Ga2SeS (P3m1), I substituting for Se (site 1 of 2), 1 in 8 by PBE+D3(BJ) (remark: doubtful: the moment doesn't fit the electron count, so bands are partly filled on this k-mesh) → net spin moment of the cell 0.775 μB, largest spin moment on one atom 0.043 μB
4H-tin disulfide, As replacing S (site 2 of 2), 1 in 16 by PBE+D3(BJ) (remark: doubtful: the moment doesn't fit the electron count, so bands are partly filled on this k-mesh) → net spin moment of the cell 0.893 μB, largest spin moment on one atom 0.177 μB